{"compound": "IrO₂", "space_group": "P4₂/mnm", "system": "rutile structure, uniaxial tensile stress along [110]", "method": "DFT-r2SCAN", "remark": "past the first instability in r2SCAN", "shortest Ir-O distance (among the unstrained crystal's neighbours, at the highest stress) [Å]": 1.92, "longest Ir-O distance (among the unstrained crystal's neighbours, at the highest stress) [Å]": 2.31}